Cu3TlSeS [C2/m] / r2SCAN meta-GGA (remark: doubtful: the cell and its end members may not have kept one structure) / mixing enthalpy with respect to C2/m TlCu3Se2 and C2/m TlCu3S2 5.856 meV/atom
Cu6Tl2Se3S [Cm] / HSE06 hybrid DFT (remark: doubtful: the cell and its end members may not have kept one structure) / mixing enthalpy with respect to C2/m TlCu3Se2 and C2/m TlCu3S2 6.340 meV/atom